Formula, Symmetry, System, Theory, Remark, Result
amorphous In-Zn-O with In:Zn = 1:2, -, "O atom (bonded to 3 In and 1 Zn; 3.54 Å from the defect) at interstitial H (charge -1; as a hydroxyl; nearest metals Zn at 2.2 Å, Zn at 2.4 Å, Zn at 2.5 Å, In at 2.7 Å and In at 2.7 Å)", r²SCAN, "not checked against measurements; a learned potential made the glass; metals trap two of the electrons, and in HSE06 such forms are almost never as stable as charge +1; includes a lasting rearrangement of the glass; without the cell's charged background, about 0.2 eV higher per unit of positive charge; with the core hole its sign may differ", initial-state contribution to the O 1s binding energy shift from the average over O atoms in the defect-free film 0.03 eV; defect-induced initial-state shift in the O 1s binding energy of the same atom 0.07 eV
AlAs, F-43m, "recoiling Al atom, bonded to 4 As, 144-atom cell at 0 K, kicked about 3° off [-1-1-1], 68° from pointing at a bonded neighbour, on a line that passes 2.1 Å from the As atom 4.2 Å ahead, one trajectory after a recoil of 9.09 eV", r2SCAN molecular dynamics, -, kinetic energy of the primary knock-on atom at 4.11 fs 8.70 eV; kinetic energy of the primary knock-on atom at 5.53 fs 8.46 eV; kinetic energy of the primary knock-on atom at 8.45 fs 7.93 eV; kinetic energy of the primary knock-on atom at 11.46 fs 7.42 eV; kinetic energy of the primary knock-on atom at 16.17 fs 6.74 eV; kinetic energy of the primary knock-on atom at 24.56 fs 5.59 eV
monoclinic hafnium dioxide, P21/c, "Hf vacancy neighboring a W-on-Hf substitution (VHf–WHf), N↑ − N↓ equivalent to 1 μB at q = -1 and 0 μB at q = -2", HISS, one charge is never the lowest (negative U); this method missed its lab check, transition level ε(−1/−2) measured from the VBM 2.12 eV; transition level ε(−1/−2) measured down from the CBM 4.45 eV
gaseous SiH2(vinyl), -, name: dihydrido(vinyl)silicon, binary-encounter-Bethe (BEB) theory on G0W0 levels//ωB97X-D3(BJ), not checked against measurements, electron energy at the ionization cross section maximum 64 eV
wurtzite Al0.67Sc0.33N with C on 4.17% of the anion sites and O on 4.17% of the anion sites, -, "stress-free, one quasi-random Al32Sc16C2N44O2 cell, uniform polarization reversal through the layered hexagonal structure", HSE06 on r2SCAN+rVV10 geometries, -, calculated Eg (at the transition state) 2.38 eV
amorphous InGaZnO4 (cooled at 3 K/ps), -, "Zn atom (neighbours O at 1.96, 2.00, 2.06 and 2.22 Å; H at 1.74 Å; nearest metal In at 2.86 Å; 1.74 Å from the defect) at an O vacancy with one H 2.4 Å away (charge -1; as H on metal; the missing O was bonded to 2 Ga and 1 Zn; the metals nearest to the vacant site are Zn at 1.4 Å, Ga at 1.4 Å, Ga at 2.0 Å, Zn at 3.4 Å and Zn at 3.7 Å)", LAK on r2SCAN geometries, "such values missed their lab check; a learned potential made the glass; it may ionize in a larger cell; metals trap two of the electrons, and in HSE06 such forms are almost never as stable as charge +1", electric quadrupole interaction constant C_Q(⁶⁷Zn) 32.9 MHz; quadrupolar asymmetry parameter ηQ 0.15
"Br-substituted cubic ZnS (F-43m) ([Br] = 4.0×10²⁰ cm⁻³, 1.56% of S sites)", -, "periodic charge-neutral doping, pristine r2SCAN lattice constants, SOC not included", TASK on r2SCAN geometries, the same calculation in HSE06 missed its lab check, EF relative to the VB edge 4.411 eV; optical band gap widening 0.654 eV; electron optical effective mass 0.402 m_0; intraband plasma frequency 1.17 eV
dissociation of adsorbed CHCCC to adsorbed CCCC and H on Sc/Si-terminated ScSi(010) (unit cell with c < a < b), -, -, rev-vdW-DF2, not checked against measurements, reaction energy at infinite separation of the adsorbed species 0.10 eV